DFT results

We ran PBE+D3(BJ) on Ag substituting for Au (site 2 of 2) in Au3Cu3Sn2 (Amm2) (8.33% Ag) and found that its D(E) averaged from about 0.4 eV below to about 0.4 eV above E$_{F}$ is 0.274 states/eV per atom.